Calculated properties

Measurements on SnSe (Pnma) find a Young's modulus of 26.4 GPa (ultrasonic pulse echo). Measurements on SnSe (α, Pnma) find a shear modulus of 16 GPa. NaCl-type SnSe was studied in DFT-PBEsol, where its modulus of rigidity (G) equals 32 GPa and its E-modulus equals 81 GPa.

a Cu3La4Ge2O6(001) slab (space group C2/m) was studied in DFT-r2SCAN (remark: on the O side of (001), next to La and O), where its r2SCAN E_act for surface dissociation of H2 (gas-phase initial state) equals 0.1 eV, its activation barrier E_a for H2(ads) dissociation calculated with the r2SCAN functional equals 0.19 eV, its H2 dissociation TS energy (r2SCAN) equals 0.10 eV and its r2SCAN dissociative adsorption energy of H2 (adjacent fragments) equals -0.08 eV.

Within r2SCAN+rVV10, AgHfF6 (space group C2/m) is found to have an E_form of -2.96 eV atom⁻¹.

Within DFT-r2SCAN, ZrW3Zn (space group P4/nmm) is found to have an E_form of -0.07 eV atom⁻¹.